DFT results

SSeSn, 2D form, +1.2% in-plane biaxial strain | rev-vdW-DF2 (remark: without LO-TO splitting) | ω_max(Γ): 304 cm⁻¹
monoclinic Mg3O4Zn (C2/m, #12), biaxially strained by -3.6% in the (001) plane | HSE06 | calculated minimum vertical band gap: 5.838 eV
rhombohedral AlAsGaSb (R3m, #160), biaxially strained by +1% in the (0001) plane | PET-MAD-S 1.6+D3(BJ) (machine-learned potential) | lowest ω_opt(Γ) (< 0 if imaginary): 58.67 cm⁻¹
trigonal Cd3Mg3S5Se (P3m1, #156), shear strain of +4.5% between the [1-100] and [11-20] directions | SevenNet-l3i5 (machine-learned potential) | energy difference ΔE with respect to the unstrained lattice: 2.560 meV atom⁻¹ | stress in shear: 0.727 GPa
rhombohedral LaRbS2 (R-3m, #166), biaxially strained by +2% in the (0001) plane | PBE | lowest ω_opt(Γ) (< 0 if imaginary): 61.75 cm⁻¹
orthorhombic O4SiSn (Cmmm, #65), biaxially strained by -1.5% in the (100) plane | PBE | mean atomic volume: 10.1 Å3/atom
tetragonal AsBiLaMn (I4/mmm, #139) | PBE | ρ_calc: 8.044 g/cc | average distance from each atom to its closest neighbor: 2.871 Å | unit-cell edge length a: 4.323 Å | c lattice constant: 21.11 Å | average distance from the La site to its 12 nearest neighbors: 3.361 Å
HgMnSi (F-43m), on the lattice of AuMnSi | SevenNet-l3i5 (machine-learned potential) (remark: without LO-TO splitting) | ω_max(Γ): 223 cm⁻¹